DFT results

Q: What does BEEF-vdW give for a Si-on-Ga substitution (Si_Ga) (11-fold site) in Ti₂RhGa₃ (P6₃/mmc) (1 in 18)?
A: The density of states within about 0.4 eV of the Fermi level is 0.588 states/eV per atom.

Task: estimate the revTPSS result for ZnWSe₄ (Pnc2).
Answer: density of states within about 0.4 eV of the Fermi level 0.419 states/eV per atom

Q: What does hybrid DFT (HSE06) give for a neutral Fe-on-Al antisite (Fe_Al) (14-fold site) in ZrFe₄Al₈ (C2/m) (26-atom cell)?
A: The density of states within about 0.4 eV of the Fermi level is 0.316 states/eV per atom, the spin polarisation near the Fermi level is -19.81 %, the net spin moment of the cell is 20.38 μB and the largest spin moment on one atom is 3.126 μB.

Q: What does DFT-PBEsol give for K₄CoP₂ (R3̄m)?
A: The density of states within about 0.4 eV of the Fermi level is 0.741 states/eV per atom, the spin polarisation near the Fermi level is -14.64 % and the largest spin moment on one atom is 1.585 μB.

Task: estimate the hybrid DFT (HSE06) result for Sc3Fe4Ge2Si2 (Immm) (remark: not the ground state).
Answer: density of states within about 0.4 eV of the Fermi level 0.327 states/eV per atom, spin polarisation near the Fermi level -21.18 % and largest spin moment on one atom 2.976 μB

Task: estimate the r2SCAN+D4 result for Mg₅Ag₄Cu (P4/mmm).
Answer: density of states within about 0.4 eV of the Fermi level 0.263 states/eV per atom

Task: estimate the DFT-PBEsol result for a neutral Ba-on-Mn antisite (Ba_Mn) in Ba₂MnZn₂As₂O₂ (I4/mmm) (36-atom cell).
Answer: density of states within about 0.4 eV of the Fermi level 0.198 states/eV per atom, spin polarisation near the Fermi level -40.04 % and net spin moment of the cell 13.4 μB

Task: estimate the DFT (LDA) result for a Ti-on-Hf substitution (Ti_Hf) in HfTaV₂Ge₂ (P4mm) (1 in 4).
Answer: density of states within about 0.4 eV of the Fermi level 0.518 states/eV per atom